Compound, Symmetry, Case, Theory, Result, expt.
Sc₂GaN₃, P-3m1, "(0001) in-plane biaxial strain of -2.25%, no out-of-plane cell relaxation", MACE-MPA-0 (machine-learned potential), lowest optical phonon at the zone centre (negative if imaginary) 121.5 cm⁻¹, -
2H-Au, -, biaxially strained by -0.8% in the (11-20) plane, PET-OMat-S (machine-learned potential), lowest optical phonon at the zone centre (negative if imaginary) 42.86 cm⁻¹, -
sulvanite Cu₃NbS₄, -, uniaxial strain ε = +1% along [001], DFT-PBEsol, lowest optical phonon at the zone centre (negative if imaginary) 89.83 cm⁻¹, -
TlInN2, P3m1, -, PET-MAD-S 1.6 (machine-learned potential), lowest optical phonon at the zone centre (negative if imaginary) 42.44 cm⁻¹, -
1H-CaAlSi, P-6m2, biaxially strained by +0.5% in the (0001) plane, DFT-PBE, lowest optical phonon at the zone centre (negative if imaginary) 104.3 cm⁻¹, -
ordered Zr₀.₅Ti₀.₅O₂, I-4m2, -, DFT-PBEsol, lowest optical phonon at the zone centre (negative if imaginary) -135.1 cm⁻¹; mean electronic relative permittivity 5.604; long-wavelength refractive index (mean over directions) 2.367; birefringence (extraordinary less ordinary index) -0.154, "Zr0.5Ti0.5O2 (Pbcn): refractive index 2.2 (film, at 500 nm)"
Li₂AgCd, F-43m, -, DFT-PBEsol, lowest optical phonon at the zone centre (negative if imaginary) 124.6 cm⁻¹, -
GaY₃N₄, P-43m, -, DFT-PBE, lowest optical phonon at the zone centre (negative if imaginary) 145.2 cm⁻¹, -